DFT results

low-density amorphous InGaZnO4 (5.53 g/cm³), O atom (neighbours Ga at 1.85 Å (which has 4 O), Zn at 1.86 Å (2 O), Ga at 1.87 Å (4 O); 3.16 Å from the defect) at an O vacancy (charge +1; the missing O was bonded to 2 Ga and 2 Zn; nearest metals Zn at 1.8 Å, Ga at 2.1 Å, Ga at 2.4 Å, Zn at 2.6 Å and Ga at 3.1 Å) | LAK on r²SCAN geometries (remark: not checked against measurements; a learned potential made the glass; this form is never the stable one in HSE06) | ¹⁷O isotropic hyperfine coupling constant -76.0 MHz | smallest-magnitude principal value of the ¹⁷O hyperfine tensor -58.0 MHz | intermediate-magnitude principal component of the oxygen-17 hyperfine interaction -58.0 MHz | ¹⁷O hyperfine coupling Azz (largest-magnitude principal value) -112 MHz